Calculated properties

Calculations on K2NiF4-type Sr₂FeO₄ (spins up-up-down-down) with PBEsol yield an average nearest-neighbour interatomic distance of 2.071 Å.